First-principles data

At the r²SCAN (our DFT code, on VASP's structure) level, As for Si in plane 3 (site 2, with 2 Ge and 2 Si as neighbours) at a contact of amorphous Ti0.50(Si,Ge)0.50 on Si0.5Ge0.5, wide sample 10 shows an impurity segregation energy from the bulk of -0.65 eV and an electron injection barrier shift of -0.310 eV.

At the RPA (GPAW) level, O on Ag(111) under +5% strain shows a ΔE$_{ads}$(O, θ = 1/4 ML) of -0.38 eV and a differential O adsorption energy from 1/4 to 1/2 ML of 0.49 eV.

According to r2SCAN, Sn_Si at the a-Mo$_{0.33}$Si$_{0.67}$/Si contact (plane 5, site 1, 4 Si neighbours, sample 3) has a ΔV on dopant incorporation of 7.35 Å³, an E$_{res}$ after dopant removal of 0.00034 eV and a magnitude of the irreversible volume change left after dopant removal of 0.14 Å³.

At the MP2 (Psi4) level, the insertion of Si(OH)(NH2) into H3Si-PH2 shows a binding energy (BE) of the intermediate complex of 8.52 kJ mol⁻¹.

At the HSE06 level, Si hopping along O-Si⁴⁺-O at a Si(110)/SiO2 interface, model A (around 22: Si-O-Si 142° and 128°) shows a formation energy referenced to the atom in crystalline Si of 3.58 eV.

According to HSE06 with spin–orbit coupling, sample 4 of the contact of amorphous Ti$_{0.50}$(Si,Ge)0.50 on Si$_{0.5}$Ge$_{0.5}$ with Ge replaced by Al at plane 4, site 3 (1 Ge and 3 Si neighbours) has an impurity segregation energy from the bulk of -0.51 eV and an electron injection barrier shift of 0.560 eV.

According to r²SCAN (VASP, relaxed), the Sb_Ge substitutional defect with 1 Ti, 1 Ge and 3 Si nearest neighbors at site 4 in plane 3 of Si$_{0.5}$Ge$_{0.5}$/a-Ti$_{0.33}$(Si,Ge)0.67 interface sample 4 has an impurity segregation energy from the bulk of -0.39 eV, an electron injection barrier shift of -0.211 eV and a ΔV on dopant incorporation of 4.55 Å³.

According to HSE06 (VASP, free layers: 2, k points: 12, layers: 4), oxygen on a monolayer of Sc on Hf(0001) (remark: may be unconverged) has a work function change at 1/4 ML of -0.47 eV.